DFT results

W-Pt-Cu compound WPt$_{5}$Cu$_{4}$ (space group #123), (110) surface plane, 7.8 Å film by vdW-DF (remark: doubtful: it includes the strain energy of another functional's geometry) => surface energy 1.83 J m⁻²
Ag3LaGa2O6 (space group C2/m) by SevenNet-0 (machine-learned potential) (remark: doubtful: the cell and its end members may not have kept one structure) => ΔH$_{mix}$ relative to AgGaO$_{2}$ (R$\bar{3}$m) and AgLaO$_{2}$ (R$\bar{3}$m) 85.46 meV/atom
Al1 As2 Ga3 N2 (space group #156), Te$_{\mathrm{As}}$ defect (next to 4 Ga), 12.5% Te by SCAN (remark: doubtful: the cell isn't fully relaxed) => electronic DOS in a window of about ±0.4 eV centered on the Fermi energy 0.102 states/eV per atom
Co6 Ge1 Mn4 Si1 (space group #38) by r2SCAN => volume per atom 11.4 Å³/atom
calcium rhodium platinum silicide (Ca$_{2}$RhPt$_{3}$Si$_{4}$) (space group #21), Zn$_{\mathrm{Si}}$ defect (site 3 of 3), 1 in 12 by r2SCAN => electronic DOS in a window of about ±0.4 eV centered on the Fermi energy 0.364 states/eV per atom
calcium chromium oxide (Ca$_{2}$Cr$_{3}$O$_{8}$) (space group #12), (110) surface plane, 5.1 Å film by PBEsol => surface energy 0.68 J m⁻²
Sc2Cu2In (space group P4/mbm) by AM05 (remark: doubtful: it includes the strain energy of another functional's geometry) => formation enthalpy -0.38 eV per atom
ordered Sr$_{0.25}$Ca$_{0.75}$Zn$_{2}$ (space group #156), neutral Sr$_{\mathrm{Ca}}$ defect (next to 3 Ca, 1 Sr and 12 Zn), 36-atom cell by HSE12 => electronic DOS in a window of about ±0.4 eV centered on the Fermi energy 0.350 states/eV per atom